First-principles data

Q: What does DD-RSH-CAM+SOC give for corundum-type In2O3 (R-3c) (+1.5% biaxial strain in the (11-20) plane, other dimensions held)?
A: The theoretical smallest direct gap is 3.510 eV.
Experimentally, unstrained In2O3 (Ia-3) has a band gap of 2.7 eV.

Task: estimate the r²SCAN result for KMgCuS2 (P2/c) (+1.5% shear strain between [001] and [010]).
Answer: theoretical smallest direct gap 2.803 eV